formula, functional, remark, thermochemical threshold at 0 K [eV]
the gas-phase dissociative ionization e⁻ + MoF(OH) → Mo(OH) + F⁺ + 2 e⁻, ωB97M-V//ωB97X-D3(BJ), not checked against measurements, 22.84